[r2SCAN] CdAlON (Pmc2_1) (remark: without scattering by electrons): lattice thermal conductivity along a at 300 K by the Boltzmann equation in r2SCAN = 29.10 W/(m K), lattice thermal conductivity along b at 300 K by the Boltzmann equation in r2SCAN = 11.94 W/(m K), lattice thermal conductivity along c at 300 K by the Boltzmann equation in r2SCAN = 16.97 W/(m K), mean lattice thermal conductivity with one isotope of each element at 300 K by the Boltzmann equation in r2SCAN = 20.15 W/(m K), lattice thermal conductivity in its best direction at 300 K by the Boltzmann equation in r2SCAN = 29.10 W/(m K)
[Boltzmann equation in r²SCAN+rVV10] HgZnSeS (R3m): share of the lattice thermal conductivity that is tunnelling between modes at 300 K by the Boltzmann equation in r2SCAN = 4.89 %, ratio of the best direction's lattice thermal conductivity to the worst's at 300 K by the Boltzmann equation in r2SCAN = 2.10, lattice thermal conductivity in its worst direction at 300 K by the Boltzmann equation in r2SCAN = 0.98 W/(m K), mean width of the phonons, as a share of their frequency, at 300 K by the Boltzmann equation in r2SCAN = 5.35 %, mean lattice thermal conductivity at 300 K by the Boltzmann equation in r2SCAN = 1.70 W/(m K)